Calculated properties

crystal, case, method, remark, thermochemical onset at 0 K [eV]
the gas-phase dissociative electron attachment e⁻ + BH2Br → BH2 + Br⁻, -, B2GP-PLYP-D3(BJ)//ωB97X-D3(BJ), not checked against measurements, 1.23
F⁺ fragment ion production via e⁻ + TaF2 → TaF + F⁺ + 2e⁻ in the gas phase, -, r²SCAN-D4//ωB97X-D3(BJ), not checked against measurements; a ground state's spin is unsure, 24.49
dissociative electron capture by SiO(OH) in the gas phase giving SiO + OH⁻, -, CCSD(T)//ωB97X-D3(BJ), not checked against measurements, 0.78
gas-phase electron-impact dissociative ionization HfCl4(C2H4) + e⁻ → C2H4⁺ + HfCl4 + 2e⁻, -, B2GP-PLYP-D3(BJ)//ωB97X-D3(BJ), not checked against measurements, 10.51
I⁺ fragment ion production via e⁻ + SnI4 → SnI3 + I⁺ + 2e⁻ in the gas phase, -, PBE0-D3(BJ)//ωB97X-D3(BJ), not checked against measurements, 12.62
gas-phase dissociative electron attachment e⁻ + InCl2(NMe2) → InCl(NMe2) + Cl⁻, -, r²SCAN-D4//ωB97X-D3(BJ), not checked against measurements, 0.02
the gas-phase dissociative ionization e⁻ + AlH2Cl → AlHCl⁺ + H + 2 e⁻, -, B2GP-PLYP-D3(BJ)//ωB97X-D3(BJ), not checked against measurements, 10.88
the gas-phase dissociative electron attachment e⁻ + Ti(MeCp)Br3 → Ti(MeCp)Br2 + Br⁻, -, r²SCAN-D4//ωB97X-D3(BJ), not checked against measurements, -0.08
gas-phase dissociative ionization e⁻ + c-C6H12 → C6H11 (SMILES [CH]1CCCCC1) + H⁺ + 2 e⁻, parent molecule: cyclohexane, B2GP-PLYP-D3(BJ)//ωB97X-D3(BJ), this method's mean absolute error is over its lab check's limit, 17.67
gas-phase dissociative electron attachment e⁻ + RhCp(C2Me2) → Rh(C2Me2)⁻ + Cp, C2Me2: 2-butyne, B2GP-PLYP-D3(BJ)//ωB97X-D3(BJ), not checked against measurements, 3.35
the gas-phase dissociative ionization e⁻ + Ge(NMe2)4 → Ge(NMe2)3⁺ + NMe2 + 2 e⁻, -, ωB97M-V//ωB97X-D3(BJ), not checked against measurements, 8.73
gas-phase dissociative ionization e⁻ + NiMe → Ni⁺ + CH3 + 2 e⁻, -, PBE0-D3(BJ)//ωB97X-D3(BJ), not checked against measurements; the double hybrid and the other functionals disagree, 10.23